{"compound": "hydroxylated (-111) facet of m-HfO2 bearing 2.3 terminal and 2.3 bridging OH groups plus 2.3 adsorbed H2O per nm²", "system": "surface Hf atom (bonded to 6 O, and to N of the adsorbate; 1.8 Å below the adsorbate-free surface's top heavy atom) beside the adsorbed product of the step O-H* + Ta(NMe2)5 → O-Ta(NMe2)4* + HNMe2, θ = 0.76 nm⁻²", "method": "r²SCAN ΔSCF on r²SCAN+rVV10 geometries", "remark": "its lab check passed, but had no case like this; its calibration, in a metal, may not carry over; the product may have lower forms; less sure for a transition metal in a compound", "Hf 4f7/2 core ionization energy (relative to the vacuum level of the surface with no adsorbate, calibrated using one experimental peak) [eV]": 21.02}